Br4 Ga1 O1 Ta1 (C2, no. 5) by r²SCAN+rVV10 → electron mass within layers 0.63 m_e, electron density of states mass 2.8 m_e, effective density of conduction states at 300 K 1.2e+20 per cm³, distance to the next conduction band 2.18 eV, hole mass 0.82 m_e, hole mass within layers 0.67 m_e
Hf6 Ni1 Te2 (P-62m, no. 189) by r²SCAN → resistivity times mean free path along worst axis 197 ×10⁻¹⁶ Ω m²